Formula; Space group; System; Method; Calculated band gap [eV]
WNb3; Pm-3n; applied [001]–[110] shear of +3.38%; MN12-SX; 0.00
ZnPtZr4; Cmmm; -; HSE06; 0.00
Rb6OTe2; P-3m1; -; r2SCANh; 2.46
Al7Cu; Fmmm; -; HSE06; 0.00